First-principles data

r2SCAN on HSE06 geometries gives P on Si's site next to a vacancy of C in 4H-SiC (space group P63mc) (4H polytype, charge +2, spin 1/2, on the quasi-cubic site of C and the quasi-cubic site of Si, about C3v symmetry, nucleus: Si with 4 C at 1.87 to 1.93 Å, 3.05 Å from the atom with the most spin, mean of 3 alike) a Voronoi spin population of the atom of 0.019 electrons.
DD-PBE0 on HSE06 geometries gives interstitial Ta in diamond cubic Si (space group Fd-3m) (charge +1, spin 1, about C3v symmetry, nucleus: Si with 4 Si at 2.35 to 2.44 Å and 1 Ta at 2.75 Å, 2.75 Å from the atom with the most spin, mean of 3 alike) (remark: the ground state is unsure; sensitive to the k-mesh) a Voronoi spin population of the atom of 0.120 electrons.